First-principles data

- c-boron nitride: DFT (PBE) lattice constant a 3.626 Å, density 3.459 g/cm³, mean distance to the nearest neighbour 1.570 Å, shortest distance from N to its first shell of neighbours 1.570 Å, longest distance from N to its first shell of neighbours 1.570 Å; vs experimental value: a = 3.615 Å (cubic (fcc)), density 3.49 g/cm³ (zincblende, ceramic, sintered compact)
- NaBTe2 [Amm2]: MACE-MPA-0 (machine-learned potential) (remark: doubtful: it relaxed to a cell whose proportions differ from the given one's by over 8%) energy of formation -0.1 eV/atom
- Ni4GeSi3 [No. 4], at p = 10 GPa: DFT (PBE) density of states within about 0.4 eV of the Fermi level 0.375 states/eV per atom
- gallium aluminum arsenide Ga3AlAs4 [No. 6], +1% isotropic strain within the (001) plane: DFT (PBEsol) energy relative to the unstrained cell 2.244 meV/atom, mean in-plane stress, positive in tension 1.576 GPa